Computed values

Task: estimate the SevenNet-0 (machine-learned potential) result for monoclinic La3NOS2 in C2/m, No. 12.
Answer: volume 23.0 A^3/atom

Task: estimate the LAK result for hexagonal MnFe in P-6m2, No. 187.
Answer: volume 10.5 A^3/atom

Task: estimate the PET-OMAD-S (machine-learned potential) result for tetragonal Cu4TiTe4 in I-42m, No. 121.
Answer: volume 23.2 A^3/atom

Q: What does PBEsol give for VCr2 in C2/m?
A: The volume is 11.6 A^3/atom.